DFT results

compound, space group, system, functional, result
Mg2Al2Si2O9, P-3c1, -, DD-r2SCANH, "DD-r²SCANH direct–fundamental gap difference E_g,dir − E_g 0.08 eV"
Sc2Si, Pnma, -, r²SCAN, atomic volume 20 A^3/atom
LaCuS2, P21/c, -, r2SCANh, net magnetization 0.0 μB per atom
MgMnCu4H, F-43m, -, r²SCAN, theoretical band gap 0.0 eV
RbLu2F7, C2/m, -, r2SCAN+rVV10, atomic volume 13 A^3/atom
LuHfHO3, P21, -, r²SCAN, net magnetization 0.0 μB per atom
Fe5N, I4/m, -, r²SCAN, volumetric mass density 7.44 g/cm^3; energy above the lowest-energy combination of other phases 82 meV per atom; cohesive energy (E_coh) 4.68 eV per atom; total density of states (TDOS) at E_F 0.59 per eV per atom
TlAg3Te2, P-6, -, GGA-PBE, formation energy from the elements -0.1 eV per atom
NaCo3Ru4O12, Im-3, "double counting: fixed, kelvin: 600", PBEsol+DMFT at 600 K with a fixed double counting, "magnetic-ion character at the poorer band edge in DMFT, set to 0 if gapless or if a wide band determines the gap 0.0 %"
BiSb3O4Br4, Amm2, -, r2SCAN+D4, E_exf per unit area 14.8 meV/Å²; IP of the freestanding monolayer 6.95 eV; areal magnetization of an isolated monolayer 0 μB per nm²; theoretical difference between the minimum direct gap and the fundamental band gap of the freestanding monolayer 0.04 eV; theoretical band gap increase from bulk to freestanding monolayer 0.18 eV
BaBe2N2, I4/mcm, -, AFQMC on the volume (against r2SCAN), auxiliary-field quantum Monte Carlo correction to the volume -0.1 %
ScBe5C3F, R3m, -, GGA-PBEsol, net magnetization 0.0 μB per atom